Calculated properties

compound, case, method, remark, "Hirshfeld spin population on the N,N'-diisopropylacetamidinato ligand"
gaseous AlCl2(iPr-amd)⁻, "doublet, anion of: dichloro(N,N'-diisopropylacetamidinato)aluminium", ωB97X-D3(BJ), the ion is at best metastable, 0.94